We ran DFT-r2SCAN on N-site O (ON) (site 2 of 2) in Sc5MoN6 (space group C2/m, no. 12) (1 in 18) and found that its substitutional energy is -2.6 eV.

We ran r2SCAN+rVV10 on Pb-site Al (AlPb) in α-PbO2 (1 in 8) and found that its substitutional energy is -3.5 eV.